r2SCAN meta-GGA run on Mg6LaCu2 (P4/mmm), Mn substituting for Cu, 12.5% Mn (remark: doubtful: the k-mesh, or the interpolation on it, may be too coarse) finished: DOS near EF (about ±0.4 eV) = 0.514 states/eV per atom, spin polarisation of the electronic states near the Fermi level = -1.87 %